Formula & Space group & Case & Method & Remark & Result \\
\hline
(110) CsCl-type RbBr surface & Pm-3m, #221 & d_slab = 11.5 Å & PBE+D4 & doubtful: it includes the strain energy of another functional's geometry & surface formation energy 0.2 J/m2 \\
Ga3PAs2 & P3m1 & neutral P-on-Ga antisite (site 3 of 6), 36-atom cell, from the pure elements & WC & - & E_f 2.4 eV \\